DFT results

| Crystal | Space group | System | Functional | Near-Fermi-level density of states (DOS, window half-width ≈ 0.4 eV) [states/eV per atom] |
|---|---|---|---|---|
| Se5SrY4 | R-3m | V_Se^{0} (site 1 of 3), 30-atom host supercell | r²SCAN | 0.431 |
| α′-Ag3In | Pm-3m | Nb_Ag, 1 out of 24 | GGA-PBEsol | 0.325 |
| Mg4N8Ta3Ti | R-3m | - | r2SCAN+SOC | 0.272 |
| InSTe | Cmcm | - | HSE | 0.122 |
| CsCl-type AlIr | - | Pd_Ir, 1 out of 16 | GGA-PBEsol | 0.351 |
| Au2Pd3Sr | P6/mmm | - | TASK | 0.471 |
| Nb5Ge2Sb | I4/mcm | neutral H interstitial, 32-atom cell | r²SCAN | 0.534 |
| BrNb6Pd3S17 | Cm | - | rVV10 | 0.199 |